{"compound": "AlGaMg₂O₅", "space_group": "Ima2, No. 46", "system": "(010)-oriented surface", "method": "DFT (r2SCAN)", "ionization energy [eV]": 6.99}